DFT results

| formula | symmetry | method | remark | result |
|---|---|---|---|---|
| TiNb6Mo2 | C2/m | r2SCAN | - | states at the Fermi level 1.13 per eV per atom |
| NbPd9Al2 | P4/mmm | r2SCAN | metallic, and in good metals electrons carry most of the heat | bulk over shear modulus 2.55; longitudinal sound speed 5.28 km/s; transverse sound speed 2.68 km/s; mean sound speed 3.00 km/s; Debye temperature 365 K; minimum lattice thermal conductivity 0.98 W/(m K) |